First-principles data

RbBaSb [P63/mmc], (10-12) slab by r2SCAN => surface energy 0.41 J/m2